Mn$_{3}$Rh$_{2}$Pt (10-10) in P-3m1 (11.1 Å thick film) was studied in PET-OMat-S (machine-learned potential), where its surface energy equals 2.03 J/m².